First-principles data

a single Pd adatom on Re(0001) | r2SCAN+rVV10 | distance to the nearest Re atom (at its lowest site) 2.58 Å | height above the clean surface's outermost atom (at its lowest site) 2.03 Å | Bader charge (at its lowest site) -0.32 e | magnitude of its Hirshfeld spin moment (at its lowest site) 0.00 μB | energy in the hcp hollow less that in the fcc hollow -0.330 eV